Computed values

detailed balance with unit sticking on r²SCAN+rVV10//rev-vdW-DF2 run on SiHF3 adsorbed on Ir(211) (remark: the same calculation in rev-vdW-DF2 missed its lab check on binding energies) finished: log10 of the thermal desorption rate constant k_des in s⁻¹ at 200 °C = 11.4, log10 of the thermal desorption rate constant k_des in s⁻¹ at 300 °C = 11.9, log10 of the thermal desorption rate constant k_des in s⁻¹ at 400 °C = 12.3
r²SCAN+rVV10 run on Pd adatom on freestanding h-BN (monolayer) with a Stone-Wales bond-rotation defect, at the transition state for passing through (remark: the atom heals the defect) finished: atom height above the monolayer mid-plane = -2.14 Å, net Bader charge of Pd = 0.05 e, Hirshfeld spin moment of Pd = 0.00 Bohr magnetons, net spin moment = 0 Bohr magnetons, nearest-neighbor Pd–N distance = 2.11 Å, nearest-neighbor Pd–B distance = 2.45 Å
r²SCAN + Landauer transport run on Mo/C/Mo sandwich with bcc (110) leads and an C coverage of 3.6 atoms/nm², listed from the bottom up, close-packed rows parallel (remark: this method missed its lab check on sharp joins of pure metals; an idealized interface) finished: RA = 0.403 fΩ m², ⟨R⟩, average electron reflection probability = 31.8 %, Landauer conductance per unit area = 0.7894 ×10¹⁵ S/m²
scalar-relativistic Hartree-Fock run on Cu–In pair (neutral atoms, isolated), lowest electronic state found, head-on collision, by centre-of-mass energy (remark: not checked against measurements) finished: distance of closest approach r_0 at E = 1000 eV = 0.621 Å, distance of closest approach r_0 at E = 3000 eV = 0.4497 Å
r²SCAN+rVV10 run on Zr-substituted polar orthorhombic HfO2 (50% of cation sites) with plane-by-plane dopant filling of adjacent cation planes normal to the Pca2_1 c axis, stress-free, Hf16Zr16O64 cell, single domain, axis 1 the long one and 3 along the polarization as counted from fluorite (remark: not checked against measurements) finished: stiffness coefficient C11 = 397 GPa, stiffness coefficient C22 = 405 GPa, stiffness coefficient C33 = 391 GPa, stiffness coefficient C23 = 131 GPa, stiffness coefficient C13 = 116 GPa, stiffness coefficient C12 = 154 GPa
r²SCAN molecular dynamics run on bare Si(100) p(2x2) slab with tilted dimers, one impact of a neutral 50 eV Ar atom, incident at 75° from the normal, on a line that passes 1.56 Å from Si at the top and 1.55 Å from Si 0.7 Å below the top, slab at 0 K, depths below the host's highest atom, negative above it (remark: one trajectory, not a mean) finished: projectile depth position (t = 0.8 fs) = -3.05 Å, projectile depth position (t = 5 fs) = -2.89 Å, projectile depth position (t = 9.2 fs) = -2.72 Å, projectile depth position (t = 13.4 fs) = -2.55 Å, projectile depth position (t = 17.6 fs) = -2.38 Å, projectile depth position (t = 21.7 fs) = -2.21 Å
PBEsol on rescaled r²SCAN geometries run on rhodium aluminide (RhAl) [#221], free-standing (110) nanofilm (thickness 0.42 nm), 2 atomic layers, 300 K, current along [1-10] (remark: not checked against measurements) finished: ballistic conductance per unit width = 5.63 G₀/nm, ballistic electrical conductance divided by cross-section area = 1.04 ×10¹⁵ S/m², specific ballistic conductance (G/A) divided by its bulk value = 2.46, bulk-normalized conductivity (CRTA, same τ as bulk) = 1.91
BEEF-vdW on rev-vdW-DF2 geometries run on bare Cu(100), ordered monolayer of the carboxylic acid C11H5F17O2 (R-COOH → RCOO* + ½ H2, R = 1H,1H,2H,2H-perfluorodecyl), 2.63 molecules per nm², 1 per cell (remark: not checked against measurements) finished: average reaction energy per adsorbate (uncoated surface and gas as reference, negative = favourable) = -1.44 eV, surface work function prior to functionalisation = 4.74 eV
ωB97M-V/SMD//B3LYP-D4 run on the fourth transition state in the aqueous cleavage of the Si-N bond of Si(NH2)2-NH in the ring Si(NH2)2NH(SiH2NH)2 (a cluster model of silicon nitride) by OH⁻, 3 further explicit waters, etchant at 1 mol/L, associative path; at this point: Si-N breaks and 2 H transfers finished: Si(central)–N(leaving) Wiberg index = 0.35, IAO atomic charge at the Si centre = 1.72 e, intrinsic atomic orbital (IAO) charge of the departing nitrogen = -0.97 e
transition-state theory with Eckart tunneling on ωB97M-V//ωB97X-D3(BJ) run on vapor-phase exchange reaction of MoOCl3 with SiH3N(CH3)2 yielding MoO(N(CH3)2)Cl2 + SiH3Cl (remark: not checked against measurements; overstated, as the saddle lies below the reactants) finished: high-pressure-limit log₁₀(reaction efficiency per collision) at 100 °C = -3.1, high-pressure-limit log₁₀(reaction efficiency per collision) at 200 °C = -3.9, high-pressure-limit log₁₀(reaction efficiency per collision) at 300 °C = -4.4, high-pressure-limit log₁₀(reaction efficiency per collision) at 400 °C = -4.7
r²SCAN+rVV10 run on wurtzite AlN with Sc on 29.2% of the cation sites, stress-free, one quasi-random Al34Sc14N48 cell, single domain finished: e33 = 2.32 C/m2, e31 = -0.73 C/m2, e15 = -0.26 C/m2, e31,f = -2.04 C/m2
LAK ΔSCF on r²SCAN geometries run on a-InGaZnO4, In atom (with a share of the trapped electrons; neighbours O at 2.09, 2.13 and 2.17 Å; nearest metal Ga at 2.73 Å; 1.41 Å from the defect) at an O vacancy (charge 0; the missing O was bonded to 2 In and 1 Ga; nearest metals In at 1.4 Å, Ga at 1.7 Å, In at 2.2 Å, Ga at 3.7 Å and Ga at 3.7 Å) (remark: not checked against measurements; a learned potential made the glass) finished: E_B(In 3d) − ⟨E_B(In 3d, defect-free film)⟩ = -0.22 eV
PBEsol run on nickel monoaluminide (NiAl) [#221], in tension along [100], other stresses relaxed finished: true tensile stress σ at ε = 15% = 9.09 GPa, true tensile stress σ at ε = 17.5% = 10.4 GPa, true tensile stress σ at ε = 20% = 11.5 GPa, true tensile stress σ at ε = 22.5% = 12.7 GPa, true tensile stress σ at ε = 25% = 14.6 GPa, true tensile stress σ at ε = 27.5% = 16.8 GPa
DD-PBE0 run on substitutional N at the O site in amorphous In2O3, at an O site originally bonded to In at 2.12 Å, In at 2.15 Å, In at 2.17 Å, In at 2.47 Å, Fermi level at the conduction band minimum, against ½N2 and ½O2 (remark: a learned potential made the glass; not checked against measurements, and a related check on crystals missed; one site in one model) finished: E_form, charge state -1 = 3.91 eV
r²SCAN-D4//ωB97X-D3(BJ) run on the gas-phase dissociative ionization e⁻ + SiH2(OEt)2 → SiH2(OEt) + OEt⁺ (rearranged) + 2 e⁻ (remark: not checked against measurements) finished: reaction threshold energy from thermochemistry at 0 K = 11.10 eV
transition-state theory on rev-vdW-DF2//r²SCAN+rVV10 run on amorphous SiO2 with 4.1 OH per nm², tetrakis(dimethylamido)hafnium adsorbed on a full inhibitor layer of pivalic acid (bound by tBuCOOH + OH* → C5H9O2* + H2O; 2.8 per nm²), 1.45 nm² cell (remark: not checked against measurements; one patch of a glass that a learned potential made; the slab has a lower form; with estimated vibrations) finished: 150 °C rate constant for desorption as the intact molecule, as log10(k/s⁻¹) = 11.9
r2SCAN run on polar o-HfO2 co-doped with cation-site Y (6.25%) and anion-site F (3.12%), stress-free, one quasi-random Hf30Y2O62F2 cell, lowest unconstrained path found for polarization reversal in 32 formula units (remark: not checked against measurements) finished: ferroelectric switching barrier = 53.6 meV per formula unit
PBEsol ΔSCF on r²SCAN geometries run on amorphous HfO2 between TiN(001) electrodes with 5.2 more O per nm², Ti atom (bonded to 6 N at 1.74 to 2.55 Å; bonded to the added N; 0.3 Å outside the electrode's outer plane) at N on O's site (2.1 Å into the amorphous HfO2 from the electrode's outer plane) in a stack (remark: atoms' shifts narrowly missed their lab check; one small model of the interface; the stack has a lower, rebuilt form) finished: Ti 2p3/2 core-electron binding energy (CEBE) from the Fermi level, with one-line calibration to experiment = 455.46 eV, Ti 2p core-electron binding energy (CEBE) minus its mean inside the electrode without the defect = -0.05 eV, initial-state contribution to the Ti 2p core-level shift relative to the mean line position inside the electrode without the defect = -0.78 eV, Ti 2p final-state shift vs. the mean peak position in the electrode interior in the absence of the defect = 0.73 eV
ωB97M-V/SMD//B3LYP-D4 run on aqueous cleavage of the Si-O bond of Si(OH)2-O in the ring Si(OH)2O(Si(OH)2O)2 (a cluster model of strained SiO2) by F⁻, 3 further explicit waters, etchant at 1 mol/L, associative path (remark: this method missed its lab check; the change with temperature is unreliable) finished: Gibbs free energy barrier at 80 °C (largest rise from the reactants or any preceding minimum) = 51.9 kJ/mol, log10 of the reaction rate per bond in 1/s from the Eyring equation at 80 °C with 1 M etchant = 5.2
PBEsol ΔSCF on r²SCAN geometries run on zinc-blende SiGe [#216], (P_Si + H_i) complex, an ordered alloy, charge 0, atom: Ge with 1 P at 2.38 Å and 3 Si at 2.40 Å, 2.4 Å from the defect (remark: such values missed their lab check; one k-point can split like atoms by about 0.3 eV) finished: E_B(Ge 2p) − E_B(Ge 2p, perfect crystal) = 0.20 eV
HSE06 run on magnesia (MgO) [#225], Pb_Mg center, in its lowest form at each charge (remark: not checked against measurements) finished: charge-state +2 relaxation volume, Fermi level pinned to the valence band edge = 12.9 Å^3, Ω_rel for q = +2 with E_F at the conduction-band minimum = 33.6 Å^3, strain derivative of the defect formation energy, dE_f/dε, for biaxial tension in the (001) plane, q = +2, E_F at the VBM = -183 meV/%, strain coefficient of the formation energy for uniaxial stress along [110], tension positive, charge state q = +2, E_F = VBM = -87 meV/%
rev-vdW-DF2 run on bare Rh(111), ordered monolayer of the thiol C4H10S (R-SH → RS* + ½ H2, R = butyl), 4.6 molecules per nm², 2 per cell (remark: this kind of calculation missed its lab check) finished: height of the monolayer's topmost atom above that of the uncoated surface, excluding hydrogen atoms = 6.1 Å
LDA on r²SCAN+rVV10 geometries run on vacuum-separated HfO2 (001) slab containing 4 cation planes and constructed from the non-centrosymmetric orthorhombic structure (space group Pca2_1), polar axis c, with 1 × (F⁻ added on the positive face and O replaced by F on the negative face) per 26 Å² cell (remark: not checked against measurements; rough, as the bare film leaves this phase) finished: reaction energy ΔE_r of the bare film with HF, releasing H2O, per pair of charges placed on the faces (negative if exothermic) = -2.554 eV
HSE06 run on rhombohedral BaTiO3 [R3m], C on Ti's site (remark: the carriers may be the host's own; a charge may not be stable; the host's gap is unsure) finished: ε(+3/+4) − E_v = 0.85 eV, E_c − ε(+3/+4) = 3.44 eV, ε(0/+3) − E_v = 0.95 eV, E_c − ε(0/+3) = 3.34 eV